Simulation summary

r²SCAN gives BaCa₂YPt (space group P4/mmm, No. 123) a CIELAB lightness L* of 77, an a* value of -2, a b* coordinate in CIELAB colour space of 5 and a chroma in the CIE L*a*b* colour space of 5.
r²SCAN gives perovskite Ti₃AlC a CIELAB lightness L* of 79, an a* value of -5, a b* coordinate in CIELAB colour space of -2 and a chroma in the CIE L*a*b* colour space of 5.
r²SCAN predicts that YAg₂Zn₁₀ (space group Fmmm, No. 69) has a CIELAB lightness L* of 83, an a* value of 0.00, a b* coordinate in CIELAB colour space of -1 and a chroma in the CIE L*a*b* colour space of 1.
r²SCAN gives Ta₅WAs₂ (space group Immm, No. 71) a CIELAB lightness L* of 78, an a* value of 1, a b* coordinate in CIELAB colour space of 4 and a chroma in the CIE L*a*b* colour space of 4.
r²SCAN gives Ca₄Ga₃Si (space group Pmm2, No. 25) a CIELAB lightness L* of 75, an a* value of -2, a b* coordinate in CIELAB colour space of 10 and a chroma in the CIE L*a*b* colour space of 11.
r²SCAN predicts that Mg₂Pd₂Bi (space group P4/mbm, No. 127) has a CIELAB lightness L* of 88, an a* value of -2, a b* coordinate in CIELAB colour space of 8 and a chroma in the CIE L*a*b* colour space of 8.
r²SCAN predicts that Sr₅Al₂Sn₅ (space group C2/m, No. 12) has a CIELAB lightness L* of 76, an a* value of 0.00, a b* coordinate in CIELAB colour space of 2 and a chroma in the CIE L*a*b* colour space of 2.
r²SCAN gives SrRh₂B₂ (space group I4/mmm, No. 139) a CIELAB lightness L* of 69, an a* value of 0.00, a b* coordinate in CIELAB colour space of 5 and a chroma in the CIE L*a*b* colour space of 5.
r²SCAN predicts that Zn₈Ga₂Al (space group C2/m, No. 12) has a CIELAB lightness L* of 90, an a* value of 1, a b* coordinate in CIELAB colour space of -2 and a chroma in the CIE L*a*b* colour space of 2.
r²SCAN predicts that La3Mg2Ag3In (space group Amm2) has a CIELAB lightness L* of 82, an a* value of -1, a b* coordinate in CIELAB colour space of 6 and a chroma in the CIE L*a*b* colour space of 6.
r²SCAN predicts that CoIr₃ (space group Imm2, No. 44) has a CIELAB lightness L* of 86, an a* value of 0.00, a b* coordinate in CIELAB colour space of 1 and a chroma in the CIE L*a*b* colour space of 1.
r²SCAN gives Ti8C3N3S2 (space group P-3m1) a CIELAB lightness L* of 76, an a* value of 9, a b* coordinate in CIELAB colour space of 11 and a chroma in the CIE L*a*b* colour space of 14.
r²SCAN predicts that Ni₈GeSi₂ (space group Immm, No. 71) has a CIELAB lightness L* of 82, an a* value of 0.00, a b* coordinate in CIELAB colour space of 12 and a chroma in the CIE L*a*b* colour space of 12.
r²SCAN gives DyVB₄ (space group Pbam, No. 55) a CIELAB lightness L* of 74, an a* value of 0.00, a b* coordinate in CIELAB colour space of 1 and a chroma in the CIE L*a*b* colour space of 1.
r²SCAN gives Ni8Ga2P (space group Immm) a CIELAB lightness L* of 80, an a* value of 0.00, a b* coordinate in CIELAB colour space of 7 and a chroma in the CIE L*a*b* colour space of 7.
r²SCAN gives La₃YNi₈ (space group R3m, No. 160) a CIELAB lightness L* of 80, an a* value of -2, a b* coordinate in CIELAB colour space of -1 and a chroma in the CIE L*a*b* colour space of 2.